CaLuAlO4 [Aem2] by r2SCAN → ΔE_f -3.47 eV atom⁻¹
Ni2TiRuO6 [R3] by r2SCAN → mean atomic volume 10.0 Å³/atom
Zr2PdZn [Fm-3m] by PBE → ρ 7.80 g/cm^3, decomposition energy ΔE_d (compound minus competing phases) 102 meV atom⁻¹, cohesive energy E_c 4.67 eV atom⁻¹, electronic density of states at the Fermi level N(E_F) 1.44 per eV per atom
Li3Ni4MnO8 [P-1], double counting: following, kelvin: 600 by PBEsol+DMFT at 600 K, paramagnetic → DMFT gap in the paramagnetic phase 0.5 eV, max. long-lived local moment m_z (DMFT, PM phase) 2.9 μ_B, maximum DMFT instantaneous local moment √⟨m_z²⟩ 3.11 μ_B
BiPd2O4 [I4_1/a] by r2SCAN+rVV10 → net spin moment 0.00 μB/atom
CdHfO3 [R-3] by PBE → ΔE_f -2.47 eV atom⁻¹
CuNi(BO3)F [Pc] by a study of an altermagnet's splitting in HSE06 (with r2SCAN+U's k-mesh correction) (remark: from a coarse k-mesh) → HSE06 mean altermagnetic band splitting 0.016 eV
Ni21Ru2B6 [Fm-3m] by PBEsol → net spin moment 0.13 μB/atom
LiPrPtSn [F-43m], start: r²SCAN by GW (G0W0@r2SCAN) (remark: 4f levels left out) → theoretical band gap E_g 0.86 eV
ZrFe4Al8 [I4/mmm], no spin by r2SCAN → ρ 4.97 g/cm^3, cohesive energy E_c 4.32 eV atom⁻¹, electronic density of states at the Fermi level N(E_F) 1.43 per eV per atom
Hf3Os2Pt7 [P4/mmm] by r2SCAN → ΔE_f -0.92 eV atom⁻¹
aluminum iodate [P6_3] by r2SCAN+rVV10 → mean atomic volume 13.7 Å³/atom
NiCrReO6 [P-42_1m] by r2SCAN+U → ΔE_f -1.83 eV atom⁻¹
TlCrCl3 [C2/c] by r2SCAN+U+rVV10 → net spin moment 0.80 μB/atom
1H-CaAlSi by r2SCAN → compression modulus 61 GPa
lithium tetrafluoroaluminate [Pnc2] by HSE06 → theoretical band gap E_g 9.99 eV
UIrPtGaSi [P4/nmm] by r2SCAN → ρ 13.66 g/cm^3, decomposition energy ΔE_d (compound minus competing phases) -53 meV atom⁻¹, cohesive energy E_c 6.10 eV atom⁻¹, electronic density of states at the Fermi level N(E_F) 0.58 per eV per atom
Rb2FeF4 [I4/mmm] by r2SCAN → ρ 4.15 g/cm^3, decomposition energy ΔE_d (compound minus competing phases) 12 meV atom⁻¹, cohesive energy E_c 4.14 eV atom⁻¹
Cu9O8 [P-1], species: O2, start: crystal by r2SCAN (remark: the crystal is unstable) → energy released on O2 uptake 4.66 eV per molecule
ScAlCO [R-3m] by HSE06 → theoretical E_g (direct) 2.44 eV
K2NiF4-type potassium tetrafluorozincate by r2SCAN → ρ 3.41 g/cm^3, decomposition energy ΔE_d (compound minus competing phases) -5 meV atom⁻¹, cohesive energy E_c 3.83 eV atom⁻¹
LiSi [P-43m] by r2SCAN+rVV10 → ρ 1.57 g/cm^3, decomposition energy ΔE_d (compound minus competing phases) 456 meV atom⁻¹, cohesive energy E_c 2.97 eV atom⁻¹, electronic density of states at the Fermi level N(E_F) 0.27 per eV per atom; vs measured: LiSi (I41/a): density 1.852 g/cm³
OsCdP8 [P-1] by PBE → ΔE_f -0.18 eV atom⁻¹
Cs3Hf2Cl9 [P6_3/mmc] by r2SCAN+rVV10 → net spin moment 0.00 μB/atom